Crystal & System & Functional & Remark & Result \\
\hline
Si$_{3}$N$_{4}$/Al$_{0.25}$Ga$_{0.75}$N system (polar Al$_{0.25}$Ga$_{0.75}$N orientations) & Si atom (bonded to 3 N at 1.73 to 1.76 Å and 1 Si at 2.62 Å; 1.6 Å from the defect's centre; 4.0 Å into the amorphous Si3N4 from the interface at the metal face (0001) of Al0.25Ga0.75N) at an N vacancy (charge +1; 3.4 Å into the amorphous Si3N4 from the interface at the metal face (0001) of Al0.25Ga0.75N) in a stack & HSE06 ΔSCF & atoms' shifts narrowly missed their lab check; one small model of the interface; the frozen core made Si's shifts 12% too large in test molecules & Si 2p CLS vs. mean BE inside defect-free a-Si$_{3}$N$_{4}$ -0.02 eV \\
nitrided SiO2 on the polar faces of 4H-SiC & Si atom (bonded to 1 H at 1.74 Å and 4 C at 1.90 to 2.00 Å; bonded to the added H; 3.1 Å into the 4H-SiC from the interface at the Si face (0001) of 4H-SiC) at interstitial H (charge -1; 2.5 Å into the 4H-SiC from the interface at the Si face (0001) of 4H-SiC) in a stack & PBEsol ΔSCF on HSE06 geometries & atoms' shifts narrowly missed their lab check; one small model of the interface; the frozen core made Si's shifts 12% too large in test molecules & Si 2p XPS chemical shift from the mean binding energy in the defect-free 4H-SiC interior -0.38 eV; initial-state contribution to the Si 2p core-level shift relative to the mean line position inside defect-free 4H-SiC -0.30 eV; total minus initial-state Si 2p core-level shift, both referenced to the mean line inside defect-free 4H-SiC -0.08 eV \\